DFT results

InSbSeTe2, freestanding sheet by LDA → E_f -0.19 eV atom⁻¹
AgCrTe2 (space group P-3m1) by AM05 (remark: doubtful: it includes the strain energy of another functional's geometry) → E_f 0.00 eV atom⁻¹